| Compound | Case | Method | Remark | r(Ru-O) [Å] | Shortest Ru–Ru bond length [Å] | Longest Ru-Ru bond distance [Å] | Length of the Ru-Ni bond to the adsorbed species [Å] |
|---|---|---|---|---|---|---|---|
| Ru(0001)-(2×2) with 0.25 ML of O in hcp sites | surface Ru atom (bonded to O and 9 Ru, and to Ni of the adsorbate; 1.1 Å below the adsorbate-free surface's top heavy atom; one of 3 alike) beside intact adsorbed NiCp2, coverage 0.99 per nm² | r²SCAN+rVV10 | partly dissociated, with a bond stretched by over 18% | 2.01 | 2.52 | 2.87 | 2.54 |